We ran harmonic transition-state theory on optB88-vdW//rev-vdW-DF2 on the reaction Al(C2H5)Cl2* → AlCl2* + C2H5* on Al/Rh-terminated RhAl(110) (remark: the same calculation in rev-vdW-DF2 missed its lab check on barriers) and found that its lg(k_fwd/s⁻¹) at 200 °C is 7.9, its lg(k_fwd/s⁻¹) at 300 °C is 8.6, its lg(k_fwd/s⁻¹) at 400 °C is 9.0, its log10(k_rev/s⁻¹) at 300 °C, per site at unit coverages is 9.5 and its log₁₀ of the surface reaction probability per collision from the gas phase at 300 °C is 0.0.
We ran r²SCAN on an O atom (bonded to 3 Zn at 1.89 to 1.92 Å) in a-InGaZnO (In:Ga:Zn = 1:3:6) (defect-free, melt-quenched sample 3) (remark: such values missed their lab check; a learned potential made the glass) and found that its ¹⁷O quadrupole coupling C_Q (eQV_zz/h) is 2.93 MHz and its η_Q is 0.61.
We ran r²SCAN+rVV10 on the etch step (*NH)2(*O)SiF + HF(g) → (*NH)2SiF2 + *OH (HF breaking the Si-O back bond; NH in place of two of the site's O neighbours) on single-silanol-terminated (101) surface of α-cristobalite SiO2 with a hydroxyl density of 4.9 nm⁻² (simulation cell of 1.63 nm²) and found that its Si-F distance at the transition state (a bond that the reaction forms) is 1.99 Å, its O-H distance at the transition state (a bond that the reaction forms) is 1.13 Å, its scissile F–H bond length in the transition structure is 1.24 Å, its scissile Si–O bond length in the transition structure is 1.79 Å and its TS imaginary frequency (lower bound) is 501 cm^-1.
We ran ωB97X-D3(BJ) on the gas-phase protolysis Zn(CH3)2 + CH3OH → Zn(CH3O)(CH3) + CH4 and found that its Zn-O distance (new bond, first product) is 1.78 Å, its MBO(Zn–O) for the new bond in the first product is 0.89, its partial atomic charge (Hirshfeld) on Zn in product 1 is 0.55 e, its r(H–C) for the bond formed in the second product is 1.10 Å and its BO_Mayer(H–C) of the new bond in product 2 is 1.00.